Simulation summary

monoclinic Y6Zn2S3 [C2/m] by DFT-r2SCAN => principal component of the electric field gradient at the zinc site -5.72 ×10²¹ V/m², quadrupole asymmetry parameter for zinc 0.02, size of the Zn NMR quadrupolar coupling CQ 16.9 MHz, highest ν_NQR(Zn) 5.06 MHz
cubic BaAl2 [Fd-3m] by DFT-r2SCAN => interband ε2 at 3 eV 11, interband ε2 at 5 eV 4.7